Computed values

Crystal, Symmetry, System, Functional, Remark, Result
θ-Al2O3, -, "Ce_Al center (4-fold site), 1 in every 12 substituted", r2SCAN, -, total magnetization of the cell 1 Bohr magnetons; largest local spin magnetic moment μ_spin 0.948 Bohr magnetons
GeSi3O8, C2, "neutral V_Si center (site 1 of 2), supercell of 24 atoms", PBEsol, -, total magnetization of the cell 4 Bohr magnetons; largest local spin magnetic moment μ_spin 0.722 Bohr magnetons
Y4Sb2S3, P-6m2, "Ge_Sb center (site 1 of 2), with 16.7% germanium", PBE, doubtful, total magnetization of the cell 0.258 Bohr magnetons; largest local spin magnetic moment μ_spin 0.137 Bohr magnetons
BaSrHfZrO6, I-4, "Nb_Zr center, 1 in every 4 substituted", PBEsol, doubtful, total magnetization of the cell 0.000 Bohr magnetons; largest local spin magnetic moment μ_spin 0.000 Bohr magnetons
Zn5S3Se2, I-4m2, "Bi substituting for Zn (next to 4 S), 1 in 25", r2SCAN, -, total magnetization of the cell 1 Bohr magnetons; largest local spin magnetic moment μ_spin 0.217 Bohr magnetons
Mg5Zn2O7, C2/m, "neutral V_Mg center (site 3 of 3), supercell of 42 atoms", PBE, doubtful, total magnetization of the cell 2 Bohr magnetons
NbV2MoO6, R3, "Ti substituting for Nb, 1 in 4", r2SCAN+rVV10, doubtful, total magnetization of the cell 11 Bohr magnetons; largest local spin magnetic moment μ_spin 1.987 Bohr magnetons
fergusonite YNbO4, C2/c, "Ti substituting for Nb, 1 in 4", r2SCAN, -, total magnetization of the cell 0.998 Bohr magnetons; largest local spin magnetic moment μ_spin 0.208 Bohr magnetons
MgO, P4_2/mnm, "Cu_Mg center, 1 in every 16 substituted", PBEsol, -, total magnetization of the cell 1 Bohr magnetons; largest local spin magnetic moment μ_spin 0.703 Bohr magnetons
Sr2NiMoO6, I4/m, "Fe_Ni center, 1 in every 4 substituted", r2SCAN, "doubtful: the run may have ended in a false, metastable or unconverged electronic or spin state", total magnetization of the cell 6 Bohr magnetons; largest local spin magnetic moment μ_spin 1.663 Bohr magnetons
MgLiP, P-62m, "Te_P center (next to 3 Li and 6 Mg), with 11.1% tellurium", PBEsol, doubtful, total magnetization of the cell 0.330 Bohr magnetons; largest local spin magnetic moment μ_spin 0.023 Bohr magnetons
Bi2O2Se, I4/mmm, "neutral Bi vacancy, 25-atom cell", PBEsol, "doubtful: the moment doesn't fit the electron count, so bands are partly filled on this k-mesh", total magnetization of the cell 1.445 Bohr magnetons; largest local spin magnetic moment μ_spin 0.159 Bohr magnetons
Cd3ZnS3Se, Pm, "Ag_Zn center, 1 in every 4 substituted", SCAN, "doubtful: the moment doesn't fit the electron count, so bands are partly filled on this k-mesh", total magnetization of the cell 0.801 Bohr magnetons; largest local spin magnetic moment μ_spin 0.132 Bohr magnetons
Sr3CaHF7, Amm2, "neutral V_F center (site 2 of 5), supercell of 24 atoms", PBEsol, -, total magnetization of the cell 1 Bohr magnetons; largest local spin magnetic moment μ_spin 0.041 Bohr magnetons
SiGeN2O, P2_1, "F_O center, with 25% fluorine", PBEsol, -, total magnetization of the cell 1 Bohr magnetons
Ba2SrTi3O9, Cm, "Fe_Ti center (site 3 of 3), 1 in every 6 substituted", PBE, -, total magnetization of the cell 3.998 Bohr magnetons; largest local spin magnetic moment μ_spin 3.057 Bohr magnetons
K2TaNbO6, P4mm, "Ru_Ta center, 1 in every 4 substituted", PBE, -, total magnetization of the cell 3 Bohr magnetons
SiO2, P6_322, "Ag_Si center, 1 in every 12 substituted", PBE0@PBE, -, total magnetization of the cell 3 Bohr magnetons
Zn3SeTe2, P3m1, "Ga_Zn center (site 5 of 6), with 5.56% gallium", PBEsol, doubtful, total magnetization of the cell 0.375 Bohr magnetons; largest local spin magnetic moment μ_spin 0.086 Bohr magnetons
SbVS4, P-6m2, "Pb_Sb center, 1 in every 4 substituted", LDA, doubtful, total magnetization of the cell 1.101 Bohr magnetons
In3GaAs4, P-43m, "neutral V_Ga center, supercell of 32 atoms", PBE+D3, doubtful, total magnetization of the cell 0.000 Bohr magnetons; largest local spin magnetic moment μ_spin 0.000 Bohr magnetons
CdZnS2, P3m1, "Ag_Cd center, 1 in every 9 substituted", PBEsol+D3, doubtful, total magnetization of the cell 0.498 Bohr magnetons; largest local spin magnetic moment μ_spin 0.087 Bohr magnetons
In5GaTe2Se4, P3m1, "neutral Ga-on-Te antisite (site 2 of 2), 36-atom cell", PBE+D3, doubtful, total magnetization of the cell 0.219 Bohr magnetons; largest local spin magnetic moment μ_spin 0.033 Bohr magnetons
ZrSi5C6, R3, "neutral V_Si center (site 3 of 3), supercell of 24 atoms", LDA, "doubtful: the moment doesn't fit the electron count, so bands are partly filled on this k-mesh", total magnetization of the cell 1.36 Bohr magnetons; largest local spin magnetic moment μ_spin 0.451 Bohr magnetons
schafarzikite-type NiSb2O4, -, "Bi_Sb center, 1 in every 8 substituted", PBE, not the ground state, total magnetization of the cell 8 Bohr magnetons; largest local spin magnetic moment μ_spin 1.562 Bohr magnetons
Sr2BN2Br, R-3m, "neutral V_Sr center, supercell of 24 atoms", PBE, -, total magnetization of the cell 2 Bohr magnetons; largest local spin magnetic moment μ_spin 0.527 Bohr magnetons
HfZrO4, P2_1/m, "neutral V_Hf center, supercell of 24 atoms", PBE, doubtful, total magnetization of the cell 4 Bohr magnetons; largest local spin magnetic moment μ_spin 0.613 Bohr magnetons
BN, P-6m2, "neutral N_i center, supercell of 48 atoms", PBE, -, total magnetization of the cell 1 Bohr magnetons; largest local spin magnetic moment μ_spin 0.074 Bohr magnetons
alpha-AgCuPO4, -, "neutral V_Cu center, supercell of 28 atoms", PBEsol, -, total magnetization of the cell 1.002 Bohr magnetons; largest local spin magnetic moment μ_spin 0.496 Bohr magnetons
Li2BiAsO6, R3, "neutral Li_As center, supercell of 40 atoms", PBE, -, total magnetization of the cell 4 Bohr magnetons; largest local spin magnetic moment μ_spin 0.549 Bohr magnetons
Ca3PI3, I4_132, "Te_I center, 1 in every 12 substituted", PBEsol, "doubtful: the moment doesn't fit the electron count, so bands are partly filled on this k-mesh", total magnetization of the cell 0.881 Bohr magnetons; largest local spin magnetic moment μ_spin 0.158 Bohr magnetons
Cs2AgYBr6, Fm-3m, "neutral Br vacancy, 30-atom cell", PBEsol, -, total magnetization of the cell 1 Bohr magnetons; largest local spin magnetic moment μ_spin 0.225 Bohr magnetons